Simulation summary

cyclo[CH(O)CH2CHCHCHCH]* + * → cyclo[CCHCH2CH(O)CHCH]* + H* over Ru(10-15) | rev-vdW-DF2 (remark: this method missed its lab check) | activation energy from the adsorbed reactant: 0.80 eV
NHN(a) → NH(a) + N(a) on the Mo(111) facet | optB88-vdW//rev-vdW-DF2 (remark: the same calculation in rev-vdW-DF2 missed its lab check) | activation energy from the adsorbed reactant: 0.08 eV